DFT results

[r2SCAN] ScZrIn (P63/mmc), (10-10) surface, 4.3 Å film: surface energy σ = 1.47 J m-2